When a V_O + NH complex near the a-HfO2/a-In2O3 interface (5.4 Å from interface 1 on the amorphous HfO2 side) is calculated with r2SCAN (remark: one site in one model; a nearby site is lower; a lower state of another sort isn't counted; a lower structure may be missing; not checked against measurements), the energy needed to detach the bound NH as a free radical when the Fermi level lies at the conduction band minimum (CBM) of amorphous In2O3 is 3.77 eV.
When a near-interfacial (V_O + NH) defect in a-SiO2/a-InGaZnO4 heterostructure model 2 (1.3 Å from interface 2 on the amorphous InGaZnO4 side) is calculated with HISS (remark: one site in one model; a lower structure may be missing; includes a wider rearrangement of the stack; its depth differs with its charge; not checked against measurements), the E_B vs. free NH radical, positive if bound, constant charge +2 is 1.62 eV.
We ran r2SCAN on an O vacancy with added NH near the interface of amorphous Al2O3 on amorphous InGaZnO4 (0.2 Å into the amorphous InGaZnO4 from interface 1) (remark: one site in one model; a lower structure may be missing; the passivant doesn't stay bonded at the defect; includes a wider rearrangement of the stack; an unsure charge correction; not checked against measurements) and found that its BE vs. free NH radical (mid-gap E_F in a-InGaZnO4, positive = bound) is 2.74 eV.